## Ca2V2O5 (space group No. 55), +2.4% strain applied along the [100] axis
GGA-PBE results
remark: not the ground state
calculated energy band gap: 0.00 eV

## GaB3N2P2 (space group No. 25), at p = 4 GPa
rVV10 results
lattice parameter along the a axis: 3.065 Å
b lattice parameter: 6.234 Å
lattice constant c: 5.347 Å
calculated density: 3.122 g/cc
average nearest-neighbour interatomic distance: 1.610 Å
distance from phosphorus to the closest atom in its first coordination shell: 1.795 Å

## Bi2TaS3 (space group No. 164), at p = 1 GPa
DFT-LDA results
remark: doubtful
density of states at the Fermi level: 0.623 states/eV per atom

## PtIr3Ge4 (space group Pm)
GGA-PBE results
density of states N(E) averaged over approximately E_F ± 0.2 eV: 0.369 states/eV per atom

## In4As3P (space group No. 215), +0.75% strain applied along the [001] axis
GGA-PBEsol results
cell volume per atom: 27.6 A^3/atom

## B2PN, sheet, +1.5% biaxial strain in its plane
MACE-MPA-0 (machine-learned potential) results
remark: doubtful: it relaxed to a cell whose proportions differ from the given one's by over 8%; without LO-TO splitting
highest phonon wavenumber at q = 0 (without LO–TO splitting): 917 cm⁻¹

## As2Pb2O7 (space group No. 227)
r²SCAN results
remark: doubtful
density of states N(E) averaged over approximately E_F ± 0.4 eV: 0.302 states/eV per atom

## CaLaAg4Ge4 (space group No. 12), keeping the CaLaCu4Ge4 lattice
GGA-PBE results
density of states N(E) averaged over approximately E_F ± 0.2 eV: 0.283 states/eV per atom

## BaSrZr2O6 (space group I4/mmm)
GGA-PBEsol results
calculated density: 5.792 g/cc
average nearest-neighbour interatomic distance: 2.254 Å

## MoPt2-type VPt2
r²SCAN results
longest V bond length in the first coordination shell: 2.847 Å

## SiGe (space group No. 51), at p = 3 GPa
SCAN results
lowest optical-branch frequency at the BZ center (negative for an imaginary mode): 109.2 cm⁻¹

## 2H-Au, (11-20) plane strained biaxially by -1.6%
PBE+D3 results
remark: without LO-TO splitting
highest phonon wavenumber at q = 0 (without LO–TO splitting): 157 cm⁻¹